Calculated properties

Within DD-PBE0 on HSE06 geometries, the point defect Si_i in diamond cubic silicon (charge -1, spin 1/2, about C2v symmetry, nucleus: Si with 5 Si at 2.35 to 2.46 Å, 2.46 Å from the atom with the most spin, mean of 2 alike) (remark: probably depends on the cell's size; sensitive to the k-mesh) is found to have a N↑ − N↓ in the atom's Voronoi cell of 0.022 electrons.